Relaxed structures from a DFT study of Er on Hf's site in HfZrO4 (P21)

They can include metastable forms and reference structures, such as a clean host or a free molecule. Learned potentials proposed many of the starting structures, and made any amorphous part.

A periodic cell (ErHf15O64Zr16, charge -1), relaxed in r2SCAN:
96
Lattice="-0.0046 0 10.5321 10.0993 0 5.2652 -0.0023 10.1551 5.266" pbc="T T T"
O 2.199 0.769 1.985
Zr 1.179 2.552 2.465
Zr 3.866 0.02 2.8
O 2.895 3.256 3.351
O 0.203 1.274 3.878
O 5.238 1.282 3.865
O 0.187 6.332 3.865
O 0.193 3.81 4.069
O 2.873 0.735 4.6
O 7.891 0.739 4.568
O 2.859 5.803 4.571
Hf 3.877 2.547 5.096
Hf 1.175 0.009 5.429
Hf 6.219 0.001 5.436
Hf 1.174 5.075 5.436
O 2.195 3.267 5.957
O 7.254 3.284 5.958
O 2.22 8.222 6.009
O 4.853 1.282 6.471
O 9.835 1.323 6.532
O 4.846 6.349 6.464
O 4.868 3.814 6.667
O 2.145 0.702 7.197
O 7.191 0.689 7.191
O 2.131 5.731 7.214
O 7.2 5.781 7.19
Zr 1.181 2.55 7.735
Zr 6.244 2.552 7.725
Zr 1.178 7.615 7.726
Zr 6.214 7.63 7.73
Zr 3.881 0.035 8.075
Zr 8.931 0.018 8.05
Zr 3.863 5.088 8.067
Zr 8.916 5.088 8.062
O 7.952 3.241 8.602
O 2.896 3.261 8.602
O 2.884 8.332 8.624
O 7.896 8.322 8.612
O 0.113 1.315 9.07
O 5.301 1.289 9.127
O 0.17 6.352 9.136
O 5.228 6.359 9.133
O 0.197 3.823 9.337
O 5.253 3.826 9.326
O 0.194 8.895 9.325
O 5.239 8.894 9.334
O 7.918 0.735 9.835
O 2.959 0.802 9.786
O 2.848 5.826 9.838
O 7.895 5.811 9.83
Hf 3.885 2.549 10.354
Hf 8.931 2.537 10.363
Hf 3.87 7.63 10.365
Hf 8.921 7.614 10.358
Hf 6.226 0.013 10.691
Hf 1.167 5.093 10.705
Hf 6.219 5.088 10.704
O 2.204 3.292 11.227
O 7.252 3.284 11.226
O 7.235 8.348 11.223
O 2.189 8.354 11.238
O 4.871 1.288 11.728
O 9.905 1.272 11.717
O 9.892 6.328 11.725
O 4.845 6.354 11.732
O 4.878 3.824 11.943
O 9.912 3.802 11.937
O 4.857 8.888 11.93
O 9.868 8.841 11.956
O 7.202 0.714 12.448
O 2.15 5.79 12.462
O 7.204 5.789 12.454
Zr 6.231 2.553 12.999
Zr 1.161 7.639 12.999
Zr 6.228 7.634 12.994
Zr 8.906 0.002 13.316
Zr 3.857 5.086 13.331
Zr 8.913 5.086 13.331
O 7.93 3.262 13.875
O 7.925 8.323 13.881
O 2.866 8.35 13.896
O 5.23 6.353 14.389
O 0.124 8.838 14.521
O 5.245 3.817 14.599
O 5.242 8.9 14.587
O 7.892 5.822 15.099
Hf 8.931 2.536 15.629
Hf 3.875 7.615 15.623
Hf 8.918 7.632 15.619
Er 1.182 10.147 15.934
Hf 6.218 5.082 15.965
O 7.238 8.358 16.495
O 9.891 6.367 16.999
O 9.924 3.843 17.195
O 4.856 8.9 17.192
O 9.898 8.897 17.17

A periodic cell (ErHf15O64Zr16, charge +1), relaxed in r2SCAN with forces of up to 0.28 eV/Å left:
96
Lattice="-0.0046 0 10.5321 10.0993 0 5.2652 -0.0023 10.1551 5.266" pbc="T T T"
Zr 1.131 2.634 2.457
O 2.882 3.261 3.341
O 0.23 1.264 3.835
O 5.308 1.273 3.882
O 0.178 6.307 3.853
O 0.193 3.805 4.045
O 2.835 0.764 4.448
O 2.836 5.831 4.543
O 7.962 0.704 4.593
Hf 3.881 2.553 5.075
Hf 1.179 0.01 5.418
Hf 1.168 5.083 5.428
O 7.245 3.25 5.967
O 2.214 3.273 5.96
O 2.176 8.18 6.011
O 4.856 1.247 6.41
O 4.825 6.326 6.448
O 9.874 1.321 6.548
O 4.865 3.781 6.669
O 2.191 0.729 7.244
O 7.153 0.663 7.218
O 2.121 5.699 7.22
O 7.19 5.779 7.167
Zr 6.226 2.52 7.734
Zr 1.185 2.575 7.726
Zr 1.183 7.594 7.734
Zr 6.216 7.599 7.702
Zr 8.896 5.089 8.046
Zr 8.923 0.016 8.066
Zr 3.856 5.052 8.052
Zr 4.01 10.147 8.116
O 7.947 3.229 8.583
O 7.857 8.318 8.601
O 2.876 8.382 8.617
O 2.895 3.2 8.685
O 0.146 1.292 9.052
O 5.01 1.264 9.143
O 5.212 6.348 9.112
O 0.158 6.355 9.138
O 0.214 3.822 9.334
O 5.295 3.824 9.321
O 0.193 8.903 9.334
O 5.246 8.888 9.323
O 7.858 0.78 9.806
O 2.835 5.843 9.81
O 7.887 5.797 9.805
Hf 3.861 7.602 10.338
Hf 8.876 7.558 10.346
Hf 8.922 2.547 10.354
Hf 3.941 2.682 10.468
Hf 6.211 0.008 10.685
O 2.839 0.884 10.7
Hf 1.158 5.12 10.694
Hf 6.224 5.11 10.699
Hf 6.279 10.146 10.685
O 7.266 3.305 11.23
O 7.226 8.318 11.219
O 2.226 3.406 11.296
O 2.244 8.414 11.271
O 9.929 1.271 11.685
O 9.887 6.319 11.725
O 4.844 6.359 11.722
O 4.972 1.341 11.769
O 9.91 3.803 11.915
O 4.897 3.856 11.941
O 4.889 8.86 11.902
O 9.837 8.823 11.972
O 2.417 0.844 12.153
O 7.229 0.714 12.442
O 2.159 5.86 12.442
O 7.211 5.778 12.45
Zr 6.271 2.571 13
Zr 1.148 7.638 12.991
Zr 6.255 7.599 13.011
Zr 3.933 10.086 13.183
Zr 3.835 5.1 13.325
Zr 8.926 5.078 13.328
O 7.966 3.244 13.889
O 7.929 8.333 13.885
O 2.785 8.5 13.977
O 5.203 6.351 14.383
O 0.051 8.771 14.475
O 5.238 3.812 14.585
O 5.236 8.893 14.558
O 7.873 5.824 15.085
Hf 8.944 2.535 15.625
Hf 3.856 7.616 15.624
Hf 8.907 7.629 15.615
Er 0.977 10.008 15.885
Hf 6.213 5.064 15.955
O 7.23 8.377 16.484
O 9.882 6.374 17
O 9.91 3.855 17.177
O 4.845 8.899 17.171
O 9.915 8.899 17.152
Zr 8.9 10.147 18.545

A periodic cell (ErHf15O64Zr16, charge +1), relaxed in r2SCAN with forces of up to 0.33 eV/Å left:
96
Lattice="-0.0046 0 10.5321 10.0993 0 5.2652 -0.0023 10.1551 5.266" pbc="T T T"
Zr 1.109 2.683 2.554
O 2.294 0.823 2.796
O 2.865 3.333 3.406
O 0.135 1.319 3.924
O 5.202 1.272 3.894
O 0.191 6.346 3.871
O 0.168 3.846 4.073
O 2.658 0.765 4.268
O 7.915 0.724 4.588
O 2.846 5.86 4.56
Hf 3.919 2.632 5.106
Hf 1.188 5.095 5.441
Hf 6.236 0.008 5.469
O 7.244 3.26 5.94
O 2.201 3.285 5.955
O 2.321 8.383 6.094
O 4.815 1.272 6.438
O 4.856 6.323 6.449
O 10.01 1.318 6.559
O 4.859 3.812 6.643
O 2.186 0.743 7.046
O 7.221 0.724 7.184
O 7.203 5.741 7.169
O 2.153 5.772 7.191
Zr 1.175 2.558 7.722
Zr 6.247 2.567 7.724
Zr 6.288 7.545 7.72
Zr 1.202 7.624 7.731
Zr 8.944 0.023 8.046
Zr 4.116 9.999 8.023
Zr 3.87 0.034 8.074
Zr 3.866 5.099 8.066
Zr 8.917 5.115 8.074
O 2.873 3.275 8.612
O 7.942 3.255 8.609
O 2.952 8.29 8.632
O 7.915 8.297 8.608
O 0.115 1.301 9.047
O 5.285 1.284 9.11
O 0.191 6.339 9.127
O 5.231 6.349 9.137
O 0.193 3.805 9.339
O 5.247 3.823 9.31
O 0.205 8.895 9.301
O 5.286 8.877 9.348
O 7.911 0.729 9.839
O 2.92 0.814 9.791
O 7.882 5.814 9.825
O 2.852 5.802 9.85
Hf 3.873 2.558 10.343
Hf 8.896 2.553 10.371
Hf 3.86 7.605 10.384
Hf 8.912 7.603 10.374
Hf 1.159 5.079 10.695
Hf 6.206 5.077 10.703
Hf 1.02 10.137 10.751
O 7.215 3.261 11.237
O 2.188 8.386 11.234
O 7.238 8.36 11.23
O 2.188 3.226 11.29
O 4.803 1.23 11.721
O 4.85 6.343 11.735
O 9.915 6.339 11.729
O 9.829 1.271 11.755
O 4.856 3.803 11.94
O 9.915 3.804 11.926
O 9.89 8.846 11.943
O 4.859 8.889 11.938
O 7.215 5.784 12.44
O 7.126 0.675 12.474
O 2.143 5.789 12.451
Zr 6.223 2.547 12.998
Zr 1.163 7.624 12.99
Zr 6.238 7.624 12.992
Zr 8.858 0.003 13.325
Zr 3.856 5.099 13.32
Zr 8.918 5.077 13.324
O 7.929 3.239 13.879
O 7.933 8.339 13.867
O 2.824 8.392 13.921
O 5.234 6.351 14.383
O 0.106 8.836 14.509
O 5.247 3.824 14.582
O 5.227 8.895 14.578
O 7.899 5.821 15.08
Hf 8.943 2.523 15.635
Hf 3.881 7.61 15.615
Hf 8.921 7.607 15.591
Er 1.139 10.1 15.84
Hf 6.233 5.078 15.939
Hf 6.238 10.148 15.922
O 7.273 8.34 16.478
O 9.897 6.369 16.993
O 9.881 3.857 17.191
O 4.96 8.819 17.164
O 9.884 8.897 17.168

A periodic cell (ErHf31O128Zr32, charge -1), relaxed in r2SCAN:
192
Lattice="10.1016 -10.1551 -0.0009 -10.1016 -10.1551 0.0009 -10.097 0 -10.5312" pbc="T T T"
Hf -13.973 -15.232 -10.36
Hf -8.922 -15.223 -10.362
Er -19.009 -10.158 -10.395
Hf -8.923 -10.151 -10.362
Hf -3.877 -10.158 -10.361
Hf -13.969 -10.145 -10.366
Hf -13.977 -5.07 -10.359
Hf -8.92 -5.08 -10.359
O -7.889 -17.016 -9.836
O -12.946 -11.952 -9.832
O -2.866 -11.965 -9.84
O -7.898 -11.949 -9.833
O -12.942 -6.871 -9.835
O -7.897 -6.89 -9.837
O -2.848 -6.875 -9.83
O -7.873 -1.931 -9.787
O -5.247 -13.954 -9.335
O -10.292 -13.944 -9.333
O -15.317 -8.866 -9.336
O -10.288 -8.882 -9.333
O -5.249 -8.88 -9.334
O -0.264 -8.832 -9.262
O -10.299 -3.828 -9.337
O -5.24 -3.807 -9.329
O -10.271 -16.467 -9.133
O -5.217 -16.486 -9.119
O -0.224 -11.469 -9.106
O -15.328 -11.414 -9.132
O -10.279 -11.416 -9.132
O -5.239 -11.42 -9.125
O -10.279 -6.355 -9.128
O -5.228 -6.347 -9.129
O -12.99 -14.523 -8.609
O -7.938 -14.514 -8.607
O -2.893 -14.526 -8.606
O -7.941 -9.452 -8.608
O -2.917 -9.468 -8.598
O -12.983 -9.445 -8.611
O -7.958 -4.425 -8.584
O -7.893 -19.536 -8.547
Zr -8.917 -17.758 -8.065
Zr -13.967 -12.68 -8.066
Zr -8.915 -12.678 -8.066
Zr -3.865 -12.681 -8.064
Zr -13.964 -7.603 -8.066
Zr -8.912 -7.608 -8.066
Zr -3.859 -7.613 -8.066
Zr -8.916 -2.54 -8.072
Zr -11.279 -15.218 -7.735
Zr -6.231 -15.219 -7.729
Zr -16.333 -10.135 -7.728
Zr -11.28 -10.143 -7.737
Zr -6.23 -10.142 -7.732
Zr -1.168 -10.139 -7.745
Zr -11.281 -5.071 -7.738
Zr -6.231 -5.075 -7.732
O -7.204 -17.042 -7.171
O -12.253 -11.985 -7.194
O -7.206 -11.982 -7.187
O -2.171 -11.99 -7.178
O -12.251 -6.911 -7.194
O -7.199 -6.92 -7.193
O -2.152 -6.905 -7.192
O -7.209 -1.82 -7.173
O -9.916 -13.954 -6.67
O -4.868 -13.955 -6.666
O -14.962 -8.873 -6.665
O -9.916 -8.882 -6.679
O -4.867 -8.88 -6.668
O -9.924 -3.811 -6.665
O -4.868 -3.802 -6.673
O 0.199 -8.878 -6.645
O -9.907 -16.488 -6.459
O -4.846 -16.492 -6.463
O -14.944 -11.422 -6.462
O -9.901 -11.417 -6.475
O -4.856 -11.414 -6.464
O 0.196 -11.416 -6.461
O -9.9 -6.344 -6.467
O -4.848 -6.341 -6.466
O -7.253 -14.482 -5.96
O -2.2 -14.493 -5.969
O -12.302 -9.414 -5.969
O -7.247 -9.411 -5.967
O -2.198 -9.405 -5.968
O -7.249 -4.336 -5.965
O -2.2 -4.331 -5.967
O 2.871 -9.414 -5.931
Hf -6.222 -17.762 -5.433
Hf -11.274 -12.686 -5.441
Hf -6.223 -12.684 -5.433
Hf -1.172 -12.688 -5.442
Hf -11.272 -7.613 -5.441
Hf -6.219 -7.61 -5.437
Hf -1.166 -7.612 -5.437
Hf -6.225 -2.529 -5.442
Hf -8.926 -15.223 -5.09
Hf -3.874 -15.226 -5.096
Hf -3.869 -10.151 -5.098
Hf -13.981 -10.147 -5.097
Hf -8.925 -10.15 -5.101
Hf 1.177 -10.148 -5.096
Hf -8.93 -5.072 -5.097
Hf -3.876 -5.068 -5.1
O -2.845 -17.029 -4.569
O -2.845 -11.95 -4.565
O 2.201 -11.953 -4.563
O -7.9 -11.95 -4.564
O -7.898 -6.87 -4.579
O -2.84 -6.865 -4.573
O 2.205 -6.868 -4.558
O -2.852 -1.795 -4.572
O -5.247 -13.955 -4.067
O -0.197 -13.955 -4.068
O -10.294 -8.881 -4.092
O -5.237 -8.872 -4.069
O -0.194 -8.875 -4.059
O 4.854 -8.874 -4.063
O -5.25 -3.8 -4.073
O -0.2 -3.799 -4.066
O -5.227 -16.494 -3.862
O -0.184 -16.495 -3.865
O -10.293 -11.416 -3.892
O -5.224 -11.423 -3.869
O -0.182 -11.417 -3.863
O 4.862 -11.413 -3.867
O -5.23 -6.335 -3.869
O -0.177 -6.34 -3.86
O -2.88 -9.443 -3.351
O -2.904 -19.597 -3.349
O -7.942 -14.524 -3.337
O -2.893 -14.522 -3.345
O 2.154 -14.52 -3.347
O -7.947 -9.445 -3.347
O 2.153 -9.447 -3.334
O -2.896 -4.372 -3.343
Zr -3.866 -17.757 -2.797
Zr -8.932 -12.672 -2.795
Zr -3.866 -12.679 -2.801
Zr 1.181 -12.68 -2.802
Zr -8.92 -7.603 -2.803
Zr -3.854 -7.593 -2.809
Zr 1.184 -7.605 -2.795
Zr -3.881 -2.527 -2.804
Zr -6.235 -15.226 -2.468
Zr -1.185 -15.22 -2.466
Zr -11.294 -10.152 -2.481
Zr -6.215 -10.121 -2.458
Zr -1.178 -10.142 -2.467
Zr 3.865 -10.14 -2.468
Zr -6.235 -5.058 -2.473
Zr -1.182 -5.069 -2.465
O -2.171 -17.044 -1.922
O -7.227 -11.958 -1.9
O -2.153 -11.984 -1.927
O 2.89 -11.983 -1.925
O -7.207 -6.881 -1.938
O -2.145 -6.914 -1.925
O 2.898 -6.915 -1.926
O -2.202 -1.833 -1.922
O -9.988 -8.838 -1.464
O -4.864 -13.963 -1.411
O 0.179 -13.953 -1.406
O -4.793 -8.866 -1.414
O 0.188 -8.883 -1.402
O 5.23 -8.878 -1.405
O -4.873 -3.796 -1.403
O 0.188 -3.825 -1.402
O -9.971 -11.469 -1.276
O -4.856 -16.497 -1.196
O 0.197 -16.483 -1.199
O -4.844 -11.412 -1.209
O 0.199 -11.417 -1.2
O 5.232 -11.413 -1.202
O -4.844 -6.325 -1.211
O 0.2 -6.349 -1.196
O -7.138 -9.35 -0.751
O -2.203 -14.484 -0.698
O 2.848 -14.48 -0.705
O -2.181 -9.422 -0.694
O 2.85 -9.414 -0.698
O 7.888 -9.417 -0.698
O 2.862 -4.359 -0.7
O -2.205 -4.345 -0.704
Hf -1.169 -17.773 -0.166
Hf -6.218 -12.701 -0.174
Hf -1.173 -12.685 -0.172
Hf 3.875 -12.686 -0.171
Hf -6.212 -7.605 -0.184
Hf -1.169 -7.616 -0.168
Hf 3.88 -7.615 -0.172
Hf -1.178 -2.539 -0.174

A periodic cell (ErHf31O128Zr32, charge +1), relaxed in r2SCAN:
192
Lattice="10.1016 -10.1551 -0.0009 -10.1016 -10.1551 0.0009 -10.097 0 -10.5312" pbc="T T T"
Hf -13.974 -15.234 -10.368
Hf -8.926 -15.185 -10.356
Er -19.205 -10.304 -10.439
Hf -3.876 -10.158 -10.364
Hf -13.967 -10.149 -10.355
Hf -8.917 -10.145 -10.364
O -17.343 -9.266 -10.36
Hf -8.919 -5.084 -10.368
Hf -13.96 -5.04 -10.344
O -7.866 -16.903 -9.763
O -2.881 -11.98 -9.839
O -12.948 -11.943 -9.838
O -7.898 -11.94 -9.831
O -7.884 -6.885 -9.84
O -2.838 -6.878 -9.836
O -12.924 -6.847 -9.815
O -7.897 -1.957 -9.772
O -10.302 -13.93 -9.319
O -5.245 -13.942 -9.327
O -10.281 -8.876 -9.342
O -5.24 -8.876 -9.339
O -15.202 -8.81 -9.282
O -0.207 -8.829 -9.251
O -10.292 -3.834 -9.337
O -5.239 -3.802 -9.334
O -5.192 -16.451 -9.107
O -10.283 -16.447 -9.13
O -0.248 -11.489 -9.087
O -15.322 -11.41 -9.142
O -10.276 -11.404 -9.128
O -5.236 -11.408 -9.118
O -10.268 -6.352 -9.129
O -5.217 -6.341 -9.128
O -17.757 -9.3 -8.916
O -12.994 -14.524 -8.613
O -7.944 -14.471 -8.597
O -2.871 -14.506 -8.608
O -12.946 -9.456 -8.598
O -2.896 -9.463 -8.601
O -7.932 -9.448 -8.603
O -7.953 -4.439 -8.583
Zr -8.961 -17.663 -8.073
Zr -13.939 -12.701 -8.071
Zr -8.915 -12.657 -8.057
Zr -3.863 -12.672 -8.055
Zr -8.901 -7.599 -8.066
Zr -3.853 -7.61 -8.07
Zr -8.896 -2.566 -8.058
Zr -13.907 -7.588 -8.045
Zr -11.291 -15.192 -7.721
Zr -6.248 -15.198 -7.728
Zr -16.177 -10.165 -7.673
Zr -11.252 -10.135 -7.723
Zr -6.225 -10.137 -7.728
Zr -1.168 -10.137 -7.735
Zr -11.261 -5.069 -7.733
Zr -6.222 -5.08 -7.73
O -7.211 -17.034 -7.18
O -12.229 -12.001 -7.197
O -7.204 -11.973 -7.17
O -2.176 -11.964 -7.163
O -12.205 -6.912 -7.178
O -7.185 -6.926 -7.178
O -2.145 -6.9 -7.186
O -7.193 -1.779 -7.178
O -4.868 -13.959 -6.672
O -9.914 -13.946 -6.658
O -9.891 -8.873 -6.666
O -4.851 -8.883 -6.677
O 0.245 -8.877 -6.689
O -9.919 -3.812 -6.658
O -4.863 -3.799 -6.67
O -14.903 -8.876 -6.627
O -9.895 -16.478 -6.479
O -4.845 -16.496 -6.469
O -14.913 -11.417 -6.473
O -4.851 -11.419 -6.458
O 0.202 -11.416 -6.468
O -9.873 -6.339 -6.455
O -4.843 -6.341 -6.456
O -9.876 -11.406 -6.447
O 2.838 -9.392 -6.097
O -7.252 -14.473 -5.963
O -2.196 -14.488 -5.969
O -2.166 -9.396 -5.962
O -7.256 -4.318 -5.969
O -2.203 -4.333 -5.96
O -12.267 -9.419 -5.946
O -7.233 -9.414 -5.923
Hf -6.217 -17.752 -5.445
Hf -11.268 -12.68 -5.434
Hf -6.216 -12.699 -5.445
Hf -1.161 -12.692 -5.444
Hf -11.243 -7.611 -5.424
Hf -6.21 -7.612 -5.431
Hf -1.165 -7.601 -5.437
Hf -6.223 -2.543 -5.439
Hf -8.919 -15.218 -5.089
Hf -3.865 -15.232 -5.102
Hf -3.832 -10.158 -5.129
Hf 1.183 -10.151 -5.115
Hf -13.947 -10.14 -5.072
Hf -8.912 -10.148 -5.077
Hf -8.922 -5.071 -5.087
Hf -3.873 -5.082 -5.083
O -2.838 -17.034 -4.571
O -2.826 -11.951 -4.557
O 2.21 -11.949 -4.573
O 2.214 -6.859 -4.569
O -2.839 -1.784 -4.563
O -7.847 -11.912 -4.502
O -7.873 -6.866 -4.534
O -2.84 -6.888 -4.546
O -5.231 -13.959 -4.071
O -0.189 -13.953 -4.06
O -10.257 -8.881 -4.071
O -5.212 -8.902 -4.099
O -0.192 -8.88 -4.081
O 4.844 -8.88 -4.072
O -5.261 -3.824 -4.07
O -0.191 -3.8 -4.066
O -5.226 -16.495 -3.873
O -0.175 -16.493 -3.856
O -5.191 -11.45 -3.883
O -10.276 -11.423 -3.884
O -0.165 -11.408 -3.87
O 4.866 -11.421 -3.881
O -0.165 -6.344 -3.876
O -5.223 -6.368 -3.837
O -7.927 -14.496 -3.351
O 2.178 -9.434 -3.392
O -2.901 -19.585 -3.339
O -2.883 -14.538 -3.341
O 2.16 -14.531 -3.329
O -2.917 -9.469 -3.324
O -2.894 -4.374 -3.344
O -7.912 -9.431 -3.212
Zr -3.868 -17.745 -2.802
Zr -8.941 -12.692 -2.791
Zr -3.82 -12.714 -2.79
Zr 1.186 -12.676 -2.8
Zr -8.912 -7.582 -2.775
Zr -3.87 -7.631 -2.778
Zr 1.194 -7.614 -2.802
Zr -3.896 -2.539 -2.804
Zr -6.153 -10.227 -2.596
Zr -6.229 -15.228 -2.477
Zr -1.172 -15.224 -2.456
Zr -11.312 -10.166 -2.494
Zr -1.174 -10.146 -2.48
Zr 3.875 -10.14 -2.473
Zr -6.238 -5.08 -2.458
Zr -1.183 -5.093 -2.484
O -2.161 -17.055 -1.914
O -2.137 -11.982 -1.925
O 2.887 -11.976 -1.927
O -2.151 -6.927 -1.934
O 2.898 -6.905 -1.933
O -2.243 -1.832 -1.917
O -7.299 -11.821 -1.81
O -7.206 -6.935 -1.829
O -9.972 -8.869 -1.461
O -4.877 -13.957 -1.412
O 0.184 -13.947 -1.396
O -5.085 -8.886 -1.379
O 0.174 -8.892 -1.417
O 5.244 -8.879 -1.409
O 0.182 -3.858 -1.413
O -4.878 -3.802 -1.401
O 0.054 -1.39 -1.311
O -4.854 -16.492 -1.205
O 0.203 -16.49 -1.181
O -4.844 -11.417 -1.228
O 0.197 -11.41 -1.199
O 5.222 -11.41 -1.199
O 0.2 -6.365 -1.202
O -4.801 -6.327 -1.19
O -2.209 -14.472 -0.704
O 2.858 -14.483 -0.698
O -2.249 -9.378 -0.726
O 2.845 -9.401 -0.721
O 7.921 -9.439 -0.683
O -2.202 -4.362 -0.717
O 2.85 -4.324 -0.72
Hf -1.171 -17.782 -0.171
Hf -6.227 -12.702 -0.165
Hf -1.165 -12.678 -0.166
Hf 3.874 -12.68 -0.167
Hf -1.167 -7.61 -0.169
Hf 3.885 -7.615 -0.175
Hf -1.231 -2.6 -0.176
Hf -6.149 -7.465 -0.051

A periodic cell (ErHf15O64Zr16, charge +1), relaxed in r2SCAN with forces of up to 0.37 eV/Å left:
96
Lattice="-0.0046 0 10.5321 10.0993 0 5.2652 -0.0023 10.1551 5.266" pbc="T T T"
Zr 1.048 2.73 2.526
O 2.853 3.253 3.347
O 0.224 1.305 3.833
O 5.289 1.286 3.931
O 0.189 6.366 3.896
O 0.166 3.864 4.078
O 2.811 0.731 4.385
O 7.943 0.707 4.592
O 2.838 5.905 4.576
Hf 3.865 2.543 5.097
Hf 1.169 0.031 5.43
Hf 6.25 0.026 5.477
Hf 1.177 5.129 5.463
O 2.193 3.314 5.942
O 7.226 3.264 5.956
O 2.3 8.472 6.102
O 4.835 1.278 6.483
O 9.976 1.38 6.536
O 4.871 6.333 6.451
O 4.849 3.816 6.673
O 2.253 9.692 6.974
O 2.184 0.759 7.122
O 7.224 0.73 7.193
O 2.157 5.838 7.191
O 7.194 5.774 7.181
Zr 1.179 2.584 7.705
Zr 6.225 2.577 7.744
Zr 6.245 7.584 7.726
Zr 1.148 7.675 7.802
Zr 8.945 0.03 8.033
Zr 3.876 0.043 8.078
Zr 3.852 5.119 8.077
Zr 8.893 5.154 8.094
Zr 4.028 10.039 8.165
O 2.862 3.31 8.616
O 7.946 3.267 8.602
O 7.902 8.311 8.6
O 2.989 8.14 8.666
O 0.048 1.359 8.976
O 5.283 1.291 9.156
O 5.249 6.348 9.156
O 0.198 6.373 9.158
O 0.173 3.835 9.349
O 5.245 3.824 9.324
O 0.217 8.921 9.316
O 5.282 8.889 9.345
O 7.923 0.739 9.833
O 2.902 0.85 9.754
O 2.877 5.753 9.903
O 7.89 5.824 9.851
Hf 3.856 2.57 10.351
Hf 8.893 2.554 10.365
Hf 3.883 7.584 10.42
Hf 8.918 7.635 10.369
Er 1.055 0.077 10.473
Hf 6.219 0.041 10.698
Hf 1.153 5.094 10.703
Hf 6.208 5.079 10.709
O 7.222 3.264 11.235
O 7.227 8.353 11.224
O 2.146 3.199 11.279
O 2.213 8.378 11.262
O 9.897 1.289 11.676
O 4.755 1.257 11.792
O 4.854 6.331 11.774
O 9.915 6.383 11.76
O 4.845 3.818 11.942
O 9.901 3.837 11.937
O 4.871 8.889 11.944
O 9.851 8.878 11.895
O 7.148 0.738 12.457
O 2.124 5.765 12.481
O 7.213 5.786 12.453
Zr 6.192 2.572 13.009
Zr 1.168 7.644 12.993
Zr 6.268 7.634 12.981
Zr 3.839 5.085 13.337
Zr 8.912 5.107 13.347
O 7.885 3.293 13.898
O 7.966 8.331 13.865
O 2.849 8.388 13.968
O 5.241 6.36 14.399
O 0.106 8.847 14.469
O 5.187 3.824 14.606
O 5.29 8.906 14.57
O 7.897 5.845 15.112
Hf 8.898 2.552 15.612
Hf 4.012 7.607 15.576
Hf 8.918 7.652 15.628
Hf 6.229 5.055 15.96
O 7.265 8.4 16.503
O 9.897 6.401 17.013
O 9.857 3.907 17.198
O 4.893 8.854 17.169
O 9.921 8.923 17.15
Zr 8.857 10.151 18.523

A periodic cell (ErHf15O64Zr16, charge +1), relaxed in HSE06 with forces of up to 0.12 eV/Å left:
96
Lattice="-0.0046 0 10.5321 10.0993 0 5.2652 -0.0023 10.1551 5.266" pbc="T T T"
Zr 1.124 2.633 2.461
O 2.858 3.286 3.344
O 0.227 1.259 3.821
O 0.175 6.299 3.837
O 5.301 1.266 3.867
O 0.183 3.797 4.036
O 2.843 0.767 4.443
O 2.843 5.833 4.53
O 7.968 0.7 4.581
Hf 3.875 2.546 5.073
Hf 1.184 0.005 5.415
Hf 1.173 5.078 5.43
O 7.235 3.245 5.976
O 2.207 3.271 5.971
O 2.171 8.168 6.027
O 4.87 1.245 6.418
O 4.838 6.325 6.449
O 9.882 1.322 6.552
O 4.867 3.778 6.685
O 7.171 0.682 7.215
O 2.141 5.712 7.22
O 7.21 5.794 7.165
O 2.209 0.752 7.256
Zr 6.223 2.517 7.732
Zr 1.185 2.57 7.725
Zr 1.183 7.588 7.732
Zr 6.22 7.59 7.703
Zr 8.897 5.083 8.044
Zr 8.925 0.013 8.058
Zr 3.857 5.048 8.05
Zr 4.012 10.134 8.121
O 7.926 3.246 8.584
O 7.833 8.333 8.599
O 2.857 8.396 8.62
O 2.874 3.219 8.69
O 0.139 1.29 9.031
O 5.005 1.262 9.127
O 5.208 6.345 9.096
O 0.156 6.35 9.121
O 0.201 3.819 9.331
O 5.28 3.823 9.318
O 0.183 8.903 9.324
O 5.23 8.888 9.319
O 7.87 0.775 9.793
O 2.843 5.838 9.802
O 7.894 5.795 9.792
Hf 3.856 7.594 10.339
Hf 8.87 7.552 10.345
Hf 8.917 2.54 10.354
Hf 3.937 2.682 10.467
Hf 6.217 0.001 10.684
Hf 1.163 5.114 10.696
Hf 6.23 5.103 10.7
Hf 6.285 10.141 10.687
O 2.849 0.88 10.757
O 7.258 3.302 11.243
O 7.215 8.314 11.227
O 2.219 3.41 11.31
O 2.239 8.415 11.286
O 9.944 1.269 11.685
O 9.901 6.316 11.727
O 4.86 6.354 11.726
O 4.995 1.339 11.772
O 4.893 3.849 11.95
O 9.914 3.799 11.929
O 4.889 8.857 11.919
O 9.838 8.82 11.981
O 2.441 0.857 12.15
O 7.254 0.734 12.439
O 7.235 5.801 12.445
O 2.183 5.889 12.442
Zr 6.271 2.564 12.999
Zr 1.144 7.634 12.991
Zr 6.258 7.593 13.01
Zr 3.934 10.084 13.18
Zr 3.834 5.096 13.325
Zr 8.928 5.073 13.326
O 7.945 3.267 13.89
O 7.909 8.353 13.886
O 2.756 8.54 13.994
O 5.202 6.347 14.364
O 0.034 8.761 14.46
O 5.224 3.808 14.578
O 5.222 8.892 14.553
O 7.882 5.819 15.074
Hf 8.934 2.528 15.621
Hf 3.851 7.609 15.622
Hf 8.903 7.625 15.61
Er 0.987 9.998 15.87
Hf 6.219 5.056 15.954
O 7.226 8.374 16.494
O 9.896 6.376 17.004
O 9.913 3.852 17.193
O 4.853 8.897 17.186
O 9.916 8.897 17.159
Zr 8.899 10.141 18.54
